Task: estimate the rev-vdW-DF2 result for subsurface interstitial H under the TiN(100) surface (1.4 H atoms/nm², most stable site up to 2.15 Å deep) (remark: this method missed its lab check on pure metals).
Answer: E_abs(H) vs. ½ H₂(g) (exothermic if < 0) 2.06 eV

Q: What does RPBE on rescaled rev-vdW-DF2 geometries give for C at a subsurface interstitial site of Ti(0001) (C in its lowest-energy position at 2.15–4.3 Å depth, 1.9 atoms nm⁻²) (remark: the same calculation in rev-vdW-DF2 missed its lab check on pure metals; magnetic, but relaxed without spin)?
A: The reaction energy for CH₄(g) → C(absorbed) + 2 H₂(g) (negative if exothermic) is -0.31 eV and the energy referenced to carbon adsorbed on the surface is -1.13 eV.

Task: estimate the BEEF-vdW on rescaled rev-vdW-DF2 geometries result for N in a subsurface interstitial site below the Si-terminated (021) surface of C49-TiSi₂ (axes a < c < b, 1.2 N atoms/nm², most stable site up to 2.37 Å deep) (remark: the same calculation in rev-vdW-DF2 missed its lab check on pure metals; the real surface would probably be partly covered by its own adatoms).
Answer: energy of absorption per N atom from NH₃ gas with release of 3/2 H₂ gas (negative if exothermic) 1.42 eV and energy referenced to nitrogen adsorbed on the surface 1.73 eV

Q: What does rev-vdW-DF2 give for O at a subsurface interstitial site of Rh(100) (1.7 O/nm², most stable site at depth ≤ 2.15 Å) (remark: this method missed its lab check on pure metals)?
A: The E_abs(O) relative to gas-phase H₂O minus H₂ (negative = energetically favorable) is 2.58 eV and the energy referenced to oxygen adsorbed on the surface is 2.39 eV.

Task: estimate the rev-vdW-DF2 result for B at a subsurface interstitial site of Mo(111) (B in its lowest-energy position at 2.15–4.3 Å depth, 1.9 atoms nm⁻²) (remark: this method missed its lab check on pure metals).
Answer: energy of absorption per B atom from BH₃ gas with release of 3/2 H₂ gas (negative if exothermic) 0.33 eV and energy referenced to boron adsorbed on the surface 1.47 eV

Task: estimate the RPBE on rescaled rev-vdW-DF2 geometries result for interstitial N beneath the Al-terminated (110) surface of γ-TiAl (indices of the four-atom cell, 1.5 N atoms/nm², most stable site up to 2.15 Å deep) (remark: the same calculation in rev-vdW-DF2 missed its lab check on pure metals).
Answer: energy of absorption per N atom from NH₃ gas with release of 3/2 H₂ gas (negative if exothermic) -0.87 eV and energy referenced to nitrogen adsorbed on the surface -0.14 eV